DFT results

α-quartz SiO2 was studied in rev-vdW-DF2, where its top of the phonon spectrum, neglecting LO/TO splitting equals 1191 cm⁻¹, its E_ZPE equals 0.102 eV atom⁻¹ and its phonon entropy at 298 K per mole of formula units equals 42.7 J/(mol K).
CuAl2-type Mo2B was studied in rev-vdW-DF2, where its top of the phonon spectrum, neglecting LO/TO splitting equals 560 cm⁻¹, its E_ZPE equals 0.054 eV atom⁻¹ and its phonon entropy at 298 K per mole of formula units equals 66.8 J/(mol K).
trigonal Ni2H (P-3m1) was studied in rev-vdW-DF2, where its top of the phonon spectrum, neglecting LO/TO splitting equals 826 cm⁻¹, its E_ZPE equals 0.067 eV atom⁻¹ and its phonon entropy at 298 K per mole of formula units equals 62.4 J/(mol K).
m-Nb12O29 was studied in rev-vdW-DF2 (remark: has imaginary modes; open d shells are described poorly without a U), where its top of the phonon spectrum, neglecting LO/TO splitting equals 970 cm⁻¹, its E_ZPE equals 0.067 eV atom⁻¹ and its phonon entropy at 298 K per mole of formula units equals 803.1 J/(mol K).
Within rev-vdW-DF2, γ-TiH (P4_2/mmc) is found to have a top of the phonon spectrum, neglecting LO/TO splitting of 1451 cm⁻¹, an E_ZPE of 0.142 eV atom⁻¹ and a phonon entropy at 298 K per mole of formula units of 30.3 J/(mol K).
Within rev-vdW-DF2, Ta2N (P-31m) is found to have a top of the phonon spectrum, neglecting LO/TO splitting of 625 cm⁻¹, an E_ZPE of 0.055 eV atom⁻¹ and a phonon entropy at 298 K per mole of formula units of 75.7 J/(mol K).
Within rev-vdW-DF2, β-Ta2H (C222) is found to have a top of the phonon spectrum, neglecting LO/TO splitting of 1426 cm⁻¹, an E_ZPE of 0.095 eV atom⁻¹ and a phonon entropy at 298 K per mole of formula units of 75.9 J/(mol K).
Pd5B2 (C2/c) was studied in rev-vdW-DF2, where its top of the phonon spectrum, neglecting LO/TO splitting equals 532 cm⁻¹, its E_ZPE equals 0.040 eV atom⁻¹ and its phonon entropy at 298 K per mole of formula units equals 210.5 J/(mol K).
Hf3P2 (Pnma) was studied in rev-vdW-DF2, where its top of the phonon spectrum, neglecting LO/TO splitting equals 366 cm⁻¹, its E_ZPE equals 0.037 eV atom⁻¹ and its phonon entropy at 298 K per mole of formula units equals 155.1 J/(mol K).
Within rev-vdW-DF2, Mn5Si3-type Zr5Si3 (P6_3/mcm) is found to have a top of the phonon spectrum, neglecting LO/TO splitting of 366 cm⁻¹, an E_ZPE of 0.039 eV atom⁻¹ and a phonon entropy at 298 K per mole of formula units of 222.6 J/(mol K).
Within rev-vdW-DF2, Ni2Si (Pnma) is found to have a top of the phonon spectrum, neglecting LO/TO splitting of 396 cm⁻¹, an E_ZPE of 0.043 eV atom⁻¹ and a phonon entropy at 298 K per mole of formula units of 79.2 J/(mol K).
Within rev-vdW-DF2, high-temperature V3O5 (remark: open d shells are described poorly without a U) is found to have a top of the phonon spectrum, neglecting LO/TO splitting of 590 cm⁻¹, an E_ZPE of 0.066 eV atom⁻¹ and a phonon entropy at 298 K per mole of formula units of 137.5 J/(mol K).